DFT results

Within HSE, a Pt interstitial in corundum (aluminium oxide) (total magnetization (μB): 0 for q = +2, 1 for q = +1) (remark: such barriers missed their lab check, and real ones can be far lower) is found to have a ΔE_b for electron capture, q = +2 (classical, from potential energy curves along the configuration coordinate) of 1.67 eV, an E_b (Marcus), electron capture, q = +2 of 0.72 eV, an E_b,p (classical, CC diagram, q = +1 before capture) of 0.75 eV and a Marcus barrier for valence-band hole capture by the +1 charge state of 0.46 eV. W on Hf's site next to interstitial H in monoclinic HfO2 [P21/c] (net spin 2 μB at charge -1 and 1 μB at charge -2, in a metastable form at charge -1) was studied in DD-r²SCAN (remark: such barriers missed their lab check, and real ones can be far lower), where its ΔE_b for electron capture, q = -1 (classical, from potential energy curves along the configuration coordinate) equals 0.01 eV and its E_b (Marcus), electron capture, q = -1 equals 0.03 eV. A missing Sn atom in cassiterite (tin(IV) oxide) (total magnetization (μB): 2 for q = -2, 1 for q = -3) was studied in HISS (remark: one charge is never the lowest (negative U); such barriers missed their lab check, and real ones can be far lower), where its ΔE_b for electron capture, q = -2 (classical, from potential energy curves along the configuration coordinate) equals 0.02 eV, its E_b (Marcus), electron capture, q = -2 equals 0.02 eV and its Marcus barrier for valence-band hole capture by the -3 charge state equals 0.38 eV. C at the O position in magnesium monoxide (MgO) (total magnetization (μB): 3 for q = +1, 2 for q = 0) was studied in DD-r²SCAN (remark: the carrier changes its orbital on the way; from an extrapolated curve; such barriers missed their lab check, and real ones can be far lower), where its ΔE_b for electron capture, q = +1 (classical, from potential energy curves along the configuration coordinate) equals 2.49 eV. Within r²SCAN, the S-C pair (S_Si–C_Si) in elemental silicon (Si) (total magnetization (μB): 1 for q = +1, 0 for q = 0) (remark: such barriers missed their lab check, and real ones can be far lower) is found to have a ΔE_b for electron capture, q = +1 (classical, from potential energy curves along the configuration coordinate) of 0.99 eV, an E_b (Marcus), electron capture, q = +1 of 0.74 eV and a Marcus barrier for valence-band hole capture by the 0 charge state of 0.05 eV. Within HISS, P at the Al position in aluminium nitride (AlN) (total magnetization (μB): 0 for q = 0, 1 for q = -1) (remark: one charge is never the lowest (negative U); the carrier changes its orbital on the way; from an extrapolated curve; such barriers missed their lab check, and real ones can be far lower) is found to have a ΔE_b for electron capture, q = 0 (classical, from potential energy curves along the configuration coordinate) of 0.13 eV. Within HISS, Zn at the Ti position in rutile titanium(IV) oxide [P4₂/mnm, No. 136] (net spin moment: 0 μB for charge 0, 1 μB for charge -1, metastable defect configuration for charge -1) (remark: one charge is never the lowest (negative U); the carrier changes its orbital on the way; depends on the cell's size; from an extrapolated curve; such barriers missed their lab check, and real ones can be far lower) is found to have a ΔE_b for electron capture, q = 0 (classical, from potential energy curves along the configuration coordinate) of 0.01 eV. Within r²SCAN, the H-W pair (Hᵢ–W_Hf) in ordered Hf₀.₅Zr₀.₅O₂ [Pc, No. 7] (net spin moment: 1 μB for charge 0, 2 μB for charge -1, metastable defect configuration for charge -1) (remark: the carrier changes its orbital on the way; from an extrapolated curve; such barriers missed their lab check, and real ones can be far lower) is found to have a ΔE_b for electron capture, q = 0 (classical, from potential energy curves along the configuration coordinate) of 0.07 eV and an E_b (Marcus), electron capture, q = 0 of 0.06 eV. Within HISS, the F-Fe pair (Fᵢ–Fe_Ga) in gallium mononitride (GaN) (net spin moment: 3 μB for charge +1, 4 μB for charge 0, metastable defect configuration for charge +1) (remark: the same atoms are lower as another defect; the pair isn't bound at some charges; from an extrapolated curve; such barriers missed their lab check, and real ones can be far lower) is found to have an E_b,p (classical, CC diagram, q = 0 before capture) of 0.07 eV and a Marcus barrier for valence-band hole capture by the 0 charge state of 0.07 eV. Within HSE, Ge on Si's site next to Mg on Si's site in 4H-SiC [P63mc] (on the hexagonal site of Si and the quasi-cubic site of Si, net spin 3 μB at charge +1 and 2 μB at charge 0) (remark: the pair isn't bound at some charges; such barriers missed their lab check, and real ones can be far lower) is found to have an E_b,p (classical, CC diagram, q = 0 before capture) of 0.00 eV and a Marcus barrier for valence-band hole capture by the 0 charge state of 0.00 eV. Within HSE, the vacancy-N pair (v_O–N_O) in beta-gallia (O sites: CN = 4 to Ga, d_avg = 2.01 Å, and CN = 3 to Ga, d_avg = 1.87 Å, M = 1 μB (q = 0), 0 μB (q = -1), metastable at q = 0) (remark: one charge is never the lowest (negative U); such barriers missed their lab check, and real ones can be far lower) is found to have a ΔE_b for electron capture, q = 0 (classical, from potential energy curves along the configuration coordinate) of 0.05 eV and an E_b (Marcus), electron capture, q = 0 of 0.08 eV. Within HSE, B on Si's site next to C on Si's site in beta-Si3N4 [P63/m] (net spin 1 μB at charge -2 and 0 μB at charge -3) (remark: the pair isn't bound at some charges; one vibration describes it poorly; such barriers missed their lab check, and real ones can be far lower) is found to have a ΔE_b for electron capture, q = -2 (classical, from potential energy curves along the configuration coordinate) of 0.52 eV, an E_b (Marcus), electron capture, q = -2 of 0.17 eV and a Marcus barrier for valence-band hole capture by the -3 charge state of 0.73 eV. Cd at the Ge position in rutile germanium oxide (total magnetization (μB): 2 for q = 0, 1 for q = -1) was studied in HISS (remark: such barriers missed their lab check, and real ones can be far lower), where its E_b,p (classical, CC diagram, q = -1 before capture) equals 0.04 eV and its Marcus barrier for valence-band hole capture by the -1 charge state equals 0.03 eV. Within r²SCAN, B on Si's site in Si2N2O [Cmc21] (net spin 2 μB at charge +1 and 1 μB at charge 0) (remark: one charge would lose its carrier to a band; such barriers missed their lab check, and real ones can be far lower) is found to have an E_b,p (classical, CC diagram, q = 0 before capture) of 0.23 eV. The Sn-F pair (Sn_Si–F_O) in low quartz (silicon(IV) oxide) (net spin moment: 1 μB for charge 0, 0 μB for charge -1, metastable defect configuration for charge 0) was studied in HSE (remark: it has rearranged away from the named sites; one vibration describes it poorly; such barriers missed their lab check, and real ones can be far lower), where its ΔE_b for electron capture, q = 0 (classical, from potential energy curves along the configuration coordinate) equals 1.09 eV, its E_b (Marcus), electron capture, q = 0 equals 0.72 eV and its Marcus barrier for valence-band hole capture by the -1 charge state equals 1.26 eV. Within HSE, Si at the Y position in C-type yttrium(III) oxide (Y site surrounded by 6 O atoms averaging 2.28 Å away, m_tot(q = +2) = 1 μB, m_tot(q = +1) = 0 μB) (remark: the carrier changes its orbital on the way; the host also self-traps holes; from an extrapolated curve; such barriers missed their lab check, and real ones can be far lower) is found to have an E_b,p (classical, CC diagram, q = +1 before capture) of 0.05 eV. Within HISS, Sn at the La position in A-type lanthanum(III) oxide (net spin moment: 0 μB for charge +1, 1 μB for charge 0, metastable defect configuration for charge +1) (remark: one charge is never the lowest (negative U); such barriers missed their lab check, and real ones can be far lower) is found to have a ΔE_b for electron capture, q = +1 (classical, from potential energy curves along the configuration coordinate) of 0.11 eV and an E_b (Marcus), electron capture, q = +1 of 0.13 eV. Within r²SCAN, Nb at the Ga position in gallium monoarsenide (GaAs) (total magnetization (μB): 1 for q = +1, 2 for q = 0) (remark: such barriers missed their lab check, and real ones can be far lower) is found to have a ΔE_b for electron capture, q = +1 (classical, from potential energy curves along the configuration coordinate) of 1.43 eV, an E_b (Marcus), electron capture, q = +1 of 1.50 eV, an E_b,p (classical, CC diagram, q = 0 before capture) of 0.00 eV and a Marcus barrier for valence-band hole capture by the 0 charge state of 0.00 eV. A P self-interstitial in indium monophosphide (InP) (total magnetization (μB): 0 for q = +1, 1 for q = 0) was studied in HSE (remark: one vibration describes it poorly; such barriers missed their lab check, and real ones can be far lower), where its ΔE_b for electron capture, q = +1 (classical, from potential energy curves along the configuration coordinate) equals 0.30 eV. The vacancy-Si pair (v_Ge–Si_Ge) in germanium (Ge) (total magnetization (μB): 2 for q = -2, 1 for q = -3) was studied in DD-r²SCAN (remark: the spin is unsure; the pair isn't bound at some charges; depends on the cell's size; from an extrapolated curve; such barriers missed their lab check, and real ones can be far lower), where its ΔE_b for electron capture, q = -2 (classical, from potential energy curves along the configuration coordinate) equals 0.03 eV. Within HISS, Bi at the Zr position in m-zirconium oxide (total magnetization (μB): 1 for q = 0, 0 for q = -1) (remark: one charge is never the lowest (negative U); the host also self-traps holes; such barriers missed their lab check, and real ones can be far lower) is found to have an E_b,p (classical, CC diagram, q = -1 before capture) of 0.59 eV and a Marcus barrier for valence-band hole capture by the -1 charge state of 0.41 eV. Au at the Zn position in zinc monoxide (ZnO) (total magnetization (μB): 1 for q = +2, 0 for q = +1) was studied in r²SCAN (remark: one charge would lose its carrier to a band; depends on the cell's size; from an extrapolated curve; such barriers missed their lab check, and real ones can be far lower), where its ΔE_b for electron capture, q = +2 (classical, from potential energy curves along the configuration coordinate) equals 0.90 eV, its E_b (Marcus), electron capture, q = +2 equals 1.67 eV and its Marcus barrier for valence-band hole capture by the +1 charge state equals 0.42 eV.